Calculated properties

formula  space group  case  method  volume [Å³/atom]
LiAlW2O8  P2  -2.25% biaxial strain in the (100) plane  GGA-PBE  10.3